Calculated properties

Calculations on hydrogen at an interstitial site (H(i)) in molybdenum tetraboride (MoB4) [R-3m, No. 166] with r²SCAN (remark: in a cell of 15 atoms) yield a single-atom hydrogen binding energy in the host of -1.18 eV and an effective volume of one added hydrogen atom of 2.1 Å³.
Calculations on hydrogen at an interstitial site (H(i)) in ZrBe2C2 [P-3m1, No. 164] with r²SCAN yield a single-atom hydrogen binding energy in the host of -1.00 eV, an effective volume of one added hydrogen atom of 3.7 Å³ and a M_tot(host cell + one H atom) − M_tot(host cell) of 0.00 μ_B.
With r²SCAN, we obtain for hydrogen at an interstitial site (H(i)) in Pt3InSn5 [Imm2, No. 44] a single-atom hydrogen binding energy in the host of -1.02 eV, an effective volume of one added hydrogen atom of 6.7 Å³ and a M_tot(host cell + one H atom) − M_tot(host cell) of 0.00 μ_B.
Calculations on hydrogen at an interstitial site (H(i)) in Zr5C4N [R-3m, No. 166] with r²SCAN (remark: in a cell of 30 atoms) yield a single-atom hydrogen binding energy in the host of -0.82 eV and an effective volume of one added hydrogen atom of 2.3 Å³.
Calculations on interstitial H in ErMgPd [P-62m] with r²SCAN (remark: 4f moments left out) yield a single-atom hydrogen binding energy in the host of 0.45 eV, an effective volume of one added hydrogen atom of 2.5 Å³ and a M_tot(host cell + one H atom) − M_tot(host cell) of 0.00 μ_B.
Calculations on hydrogen at an interstitial site (H(i)) in Sr2TaMoO6 [I4/m, No. 87] with r²SCAN+U yield a single-atom hydrogen binding energy in the host of -1.83 eV, an effective volume of one added hydrogen atom of 1.2 Å³ and a M_tot(host cell + one H atom) − M_tot(host cell) of 1 μ_B.
Calculations on hydrogen at an interstitial site (H(i)) in Sc3Ni6Si2 [Im-3m, No. 229] with r²SCAN yield a single-atom hydrogen binding energy in the host of 0.85 eV, an effective volume of one added hydrogen atom of -1.1 Å³ and a M_tot(host cell + one H atom) − M_tot(host cell) of 0.00 μ_B.
Calculations on hydrogen at an interstitial site (H(i)) in Fe4Pd7Ga [Pmmm, No. 47] with r²SCAN yield a single-atom hydrogen binding energy in the host of -0.17 eV, an effective volume of one added hydrogen atom of 3.2 Å³, a M_tot(host cell + one H atom) − M_tot(host cell) of 0.01 μ_B and a net moment loss −ΔM on addition of one H atom of -0.01 μ_B.
Calculations on interstitial H in NbTe4 [P4/ncc] with r²SCAN+rVV10 yield a single-atom hydrogen binding energy in the host of -0.94 eV, an effective volume of one added hydrogen atom of 12.6 Å³ and a M_tot(host cell + one H atom) − M_tot(host cell) of 0.00 μ_B.
Calculations on hydrogen at an interstitial site (H(i)) in Rh5Cd2SiB2 [P4/mbm, No. 127] with LDA yield a single-atom hydrogen binding energy in the host of -0.63 eV, an effective volume of one added hydrogen atom of 3.8 Å³ and a M_tot(host cell + one H atom) − M_tot(host cell) of 0.00 μ_B.
Calculations on interstitial H in NbGeAs [P4/nmm] with revTPSS (remark: in a cell of 12 atoms) yield a single-atom hydrogen binding energy in the host of -1.36 eV and an effective volume of one added hydrogen atom of 3.8 Å³.
Calculations on hydrogen at an interstitial site (H(i)) in Li2Pr2Ge3 [Cmcm, No. 63] with r²SCAN (remark: 4f moments left out) yield a single-atom hydrogen binding energy in the host of -0.24 eV, an effective volume of one added hydrogen atom of 5.0 Å³ and a M_tot(host cell + one H atom) − M_tot(host cell) of 0.00 μ_B.
Calculations on hydrogen at an interstitial site (H(i)) in MgCd2MnTe4 [I-4, No. 82] with r²SCAN yield a single-atom hydrogen binding energy in the host of -0.91 eV, an effective volume of one added hydrogen atom of -2.7 Å³ and a M_tot(host cell + one H atom) − M_tot(host cell) of 1 μ_B.
With r²SCAN, we obtain for interstitial H in Ca2MgPd13Si2 [I4mm] a single-atom hydrogen binding energy in the host of 0.34 eV, an effective volume of one added hydrogen atom of 2.4 Å³ and a M_tot(host cell + one H atom) − M_tot(host cell) of 0.00 μ_B.
Calculations on hydrogen at an interstitial site (H(i)) in CrTiN2 [R-3m, No. 166] with r²SCAN yield a single-atom hydrogen binding energy in the host of -2.39 eV, an effective volume of one added hydrogen atom of 4.0 Å³ and a M_tot(host cell + one H atom) − M_tot(host cell) of -0.90 μ_B.
Calculations on interstitial H in LiAlW2N4 [Pnnm] with r²SCAN (remark: may include the filling of a band) yield a single-atom hydrogen binding energy in the host of -2.59 eV.
With r²SCAN, we obtain for interstitial H in TiZnGa2 [P4/mmm] a single-atom hydrogen binding energy in the host of -0.69 eV, an effective volume of one added hydrogen atom of 2.6 Å³ and a M_tot(host cell + one H atom) − M_tot(host cell) of 0.00 μ_B.
With r²SCAN, we obtain for hydrogen at an interstitial site (H(i)) in Ni7Ga [Fm-3m, No. 225] a single-atom hydrogen binding energy in the host of 0.11 eV, an effective volume of one added hydrogen atom of 2.4 Å³, a M_tot(host cell + one H atom) − M_tot(host cell) of -0.27 μ_B and a net moment loss −ΔM on addition of one H atom of 0.27 μ_B.
With r²SCAN, we obtain for hydrogen at an interstitial site (H(i)) in WNiP2 [P63/mmc, No. 194] a single-atom hydrogen binding energy in the host of -0.97 eV, an effective volume of one added hydrogen atom of 2.7 Å³ and a M_tot(host cell + one H atom) − M_tot(host cell) of 0.00 μ_B.
Calculations on hydrogen at an interstitial site (H(i)) in Co5Ge [P4/mmm, No. 123] with r²SCAN yield a single-atom hydrogen binding energy in the host of -0.35 eV, an effective volume of one added hydrogen atom of -0.9 Å³, a M_tot(host cell + one H atom) − M_tot(host cell) of -1.95 μ_B and a net moment loss −ΔM on addition of one H atom of 1.95 μ_B.
Calculations on hydrogen at an interstitial site (H(i)) in HfTi4N5 [P63/mmc, No. 194] with r²SCAN yield a single-atom hydrogen binding energy in the host of -0.58 eV, an effective volume of one added hydrogen atom of 2.9 Å³ and a M_tot(host cell + one H atom) − M_tot(host cell) of 0.00 μ_B.
With r²SCAN, we obtain for hydrogen at an interstitial site (H(i)) in AcNiGa [P4/nmm, No. 129] (remark: in a cell of 12 atoms) a single-atom hydrogen binding energy in the host of 0.77 eV and an effective volume of one added hydrogen atom of 4.7 Å³.
With r²SCAN, we obtain for interstitial H in Pr2Y3Pt2Bi [I-42m] (remark: 4f moments left out) a single-atom hydrogen binding energy in the host of 1.12 eV, an effective volume of one added hydrogen atom of 0.1 Å³ and a M_tot(host cell + one H atom) − M_tot(host cell) of 0.00 μ_B.
Calculations on hydrogen at an interstitial site (H(i)) in Zr3Ni3InSb2 [Imm2, No. 44] with r²SCAN yield a single-atom hydrogen binding energy in the host of -0.37 eV, an effective volume of one added hydrogen atom of 1.8 Å³ and a M_tot(host cell + one H atom) − M_tot(host cell) of 0.00 μ_B.
Calculations on hydrogen at an interstitial site (H(i)) in Tb6Pt4Sn3 [I4/mcm, No. 140] with r²SCAN (remark: 4f moments left out) yield a single-atom hydrogen binding energy in the host of 0.98 eV, an effective volume of one added hydrogen atom of -3.5 Å³ and a M_tot(host cell + one H atom) − M_tot(host cell) of -0.86 μ_B.
With r²SCAN, we obtain for hydrogen at an interstitial site (H(i)) in RhCu2Be3 [P4/mmm, No. 123] a single-atom hydrogen binding energy in the host of -0.64 eV, an effective volume of one added hydrogen atom of 2.6 Å³ and a M_tot(host cell + one H atom) − M_tot(host cell) of 0.00 μ_B.
With r²SCAN, we obtain for interstitial H in CoNi5 [P-6m2] a single-atom hydrogen binding energy in the host of -0.11 eV, an effective volume of one added hydrogen atom of 2.2 Å³, a M_tot(host cell + one H atom) − M_tot(host cell) of -0.48 μ_B and a net moment loss −ΔM on addition of one H atom of 0.48 μ_B.
With r²SCAN, we obtain for hydrogen at an interstitial site (H(i)) in MgB12C2 [C2/c, No. 15] a single-atom hydrogen binding energy in the host of -2.37 eV, an effective volume of one added hydrogen atom of 1.0 Å³ and a M_tot(host cell + one H atom) − M_tot(host cell) of 0.00 μ_B.
Calculations on interstitial H in NiRh [I41/amd] with r²SCAN yield a single-atom hydrogen binding energy in the host of -0.10 eV, an effective volume of one added hydrogen atom of 2.6 Å³, a M_tot(host cell + one H atom) − M_tot(host cell) of 0.30 μ_B and a net moment loss −ΔM on addition of one H atom of -0.30 μ_B.
With r²SCAN+rVV10, we obtain for hydrogen at an interstitial site (H(i)) in Al2AsP [I-42d, No. 122] a single-atom hydrogen binding energy in the host of -1.92 eV, an effective volume of one added hydrogen atom of 1.8 Å³ and a M_tot(host cell + one H atom) − M_tot(host cell) of 1 μ_B.
Calculations on interstitial H in ZrTaC2 [R-3m] with r²SCAN yield a single-atom hydrogen binding energy in the host of -1.45 eV, an effective volume of one added hydrogen atom of 2.7 Å³ and a M_tot(host cell + one H atom) − M_tot(host cell) of 0.00 μ_B.
With r²SCAN, we obtain for hydrogen at an interstitial site (H(i)) in ZrTaWC3 [C2/m, No. 12] a single-atom hydrogen binding energy in the host of -1.43 eV, an effective volume of one added hydrogen atom of 6.3 Å³ and a M_tot(host cell + one H atom) − M_tot(host cell) of 0.00 μ_B.